compound, symmetry, method, formation energy [eV/atom], lab value
Ti2SiN, R-3m, r²SCAN, -1.19, -
AlAsTe3, C2/m, HSEsol, -0.26, -
Li2GeSe3, Amm2, r²SCAN, -0.90, -
Mg3BeS4, Pmn21, r²SCAN, -1.51, -
NaPd3Hg5, No. 38, r²SCAN, -0.22, -
NaUF4, P3, r²SCAN+U, -3.67, -
carborundum (SiC), No. 173, r²SCAN, -0.26, "SiC (phase not stated): formation enthalpy = -65 kJ/mol, or -0.337 eV/atom (298 K)"
LiGaAlSnSb, No. 160, r²SCAN+rVV10, -0.22, -
SiTeSe, No. 12, r²SCAN+rVV10, -0.26, -
Ba3Nb4O12, No. 229, r²SCAN+rVV10, -3.17, -
Sb4As2Te3, P-3m1, r²SCAN+D4, -0.03, -
Ba4Pt11In, No. 160, r²SCAN, -0.71, -